Q: What does r2SCAN+D3(BJ) give for wurtzite aluminium phosphide in P63mc, #186?
A: The E − E_ZB is 5.31 meV atom⁻¹.

Task: estimate the r²SCAN result for trigonal TiMo3CN3 in P3m1, #156 ((11-20) biaxial strain, ε = -1.5%).
Answer: V/N 9.9 Å3/atom

Q: What does GGA-PBEsol give for Cs2Ni3P2I2 in Fmm2 (at 2 GPa)?
A: The V/N is 25.4 Å3/atom.

Task: estimate the GGA-PBE result for rhombohedral InGaNAs in R3m, #160 (remark: doubtful: it includes the strain energy of another functional's geometry).
Answer: formation energy per atom 0.22 eV atom⁻¹

Task: estimate the GGA-PBE result for MgSiO3 in C2/m.
Answer: lowest ω_opt(Γ) (< 0 if imaginary) 141.8 cm-1

Task: estimate the SevenNet-0 (machine-learned potential) result for monoclinic YSc4InN6 in C2/m, #12.
Answer: formation energy per atom -1.55 eV atom⁻¹

Q: What does MACE-MPA-0+D3(BJ) (machine-learned potential) give for trigonal Hg3Zn3SeTe5 in P3m1, #156?
A: The shear modulus (VRH average) is 14.99 GPa, the Young's modulus (Voigt–Reuss–Hill average) is 40.63 GPa, the C11 is 67.17 GPa, the C12 is 40.85 GPa, the C13 is 30.33 GPa and the C33 is 83.14 GPa.

Task: estimate the GGA-PBEsol result for a 2D form of Hf2VSe6 (biaxial strain ε_∥ = -2.4%).
Answer: work function φ 5.28 eV

Q: What does GW (G0W0 from PBEsol) give for trigonal Ge5Si in P3m1, #156?
A: The calculated band gap is 0.67 eV.

Q: What does GGA-PBEsol give for rhombohedral CoPt2Al in R3m, #160 (in the unit cell of CoPt2Ni)?
A: The avg. NN distance r_NN is 2.505 Å and the Al-site bond length averaged over the 12 nearest neighbours is 2.581 Å.

Q: What does GGA-PBEsol give for cubic HfZr in Pm-3m, #221 (remark: without LO-TO splitting)?
A: The ω_max(Γ) is 160 cm-1.

Q: What does SevenNet-l3i5 (machine-learned potential) give for LiIn3O2 in R-3m (remark: doubtful: it relaxed to a cell whose proportions differ from the given one's by over 8%)?
A: The C11 is 47.65 GPa, the C12 is 60.91 GPa, the C13 is 19.16 GPa, the C33 is 34.50 GPa and the C44 is 3.19 GPa.

Task: estimate the GGA-PBE result for orthorhombic NbTaTi2Si4 in Pmm2, #25.
Answer: D(E) averaged from about 0.2 eV below to about 0.2 eV above E_F 0.532 states/eV per atom

Task: estimate the mBJ result for trigonal CdPbTe2 in P3m1, #156 (in the unit cell of CdHgTe2).
Answer: electron effective mass m* 0.23 m_0

Q: What does GGA-PBEsol give for cubic PbSnHfTiO6 in F-43m, #216?
A: The V/N is 12.8 Å3/atom.

Q: What does GGA-PBEsol give for orthorhombic La4FeCuO8 in Cmmm, #65?
A: The V/N is 14.1 Å3/atom.